First-principles data

crystal  space group  functional  maximum local magnetic moment [Bohr magnetons]  saturation magnetization [T]  energy gain of the FM state over the most stable alternative spin configuration [meV per magnetic atom]
tetragonal CrNbVO₆  P-42₁m  r2SCAN+U  2.41  0.49  6